First-principles data

* amorphous InGaZnO4 of low density (5.53 g/cm³), O atom (bonded to 2 Ga and 1 Zn; 3.41 Å from the defect) at interstitial H (charge -1; as a hydroxyl; nearest metals Zn at 2.3 Å, In at 2.5 Å, In at 2.6 Å, In at 3.0 Å and Ga at 3.5 Å): r²SCAN (remark: such values missed their lab check; a learned potential made the glass; metals trap two of the electrons, and in HSE06 such forms are almost never as stable as charge +1; includes a lasting rearrangement of the glass) ¹⁷O NMR quadrupolar coupling parameter C_Q 5.24 MHz, electric field gradient asymmetry parameter 0.35